We ran r2SCAN on r2SCAN+rVV10 geometries on a C atom (bonded to 3 H and Ga; one of 3 alike) of intact adsorbed GaMe3 on trimethylsilylated α-cristobalite SiO2(101) (2.4 OSiMe3/nm², 2.4 OH/nm²) (adsorbed at an areal density of 0.61/nm²) (remark: one of several forms of this termination) and found that its C Bader charge (ground state) is -0.35 e, its Q_Bader of C (final state, incl. core-hole charge) is -1.20 e, its number of electrons gained by the adsorbate on core-hole formation from Bader analysis, which overestimates the charge transfer is 0.10 and its range (max − min) of C 1s shifts over like atoms in the initial-state approximation is 0.37 eV.